Simulation summary

Crystal  Symmetry  Case  Theory  Substitution energy E_sub [eV]
ordered Ta0.25Nb0.75N  P-6m2  vanadium substitutional on Nb (site 2 of 2), 1 in every 12 substituted  MACE-MPA-0 (machine-learned potential)  0.87
Cs2SiSe4  P-1  Ga substitutional on Si, 1 in every 4 substituted  PET-MAD-S 1.6 (machine-learned potential)  0.49